Q: What does r2SCAN+rVV10 give for one HF molecule in amorphous SiO2 (remark: not checked against measurements; a learned potential made the glass; in some cells a lower path may be missing, or one of the path's saddles is unconfirmed, so the barrier may be too low)?
A: The median permeation barrier over 5 cells (highest point on the lowest-barrier path through the glass, relative to the free gas) is -0.03 eV, the ZPE-corrected E_a for permeation (energy maximum on the lowest-barrier route through the amorphous solid, relative to the free gaseous permeant, median of 5 cells) is 0.05 eV, the median migration energy E_m of 5 model cells (deepest site to the peak of the lowest-barrier path across the glass) is 0.47 eV and the diffusion activation barrier E_D with zero-point vibrational energy (deepest well to the highest point on the easiest path through the amorphous matrix, median for 5 cells) is 0.47 eV.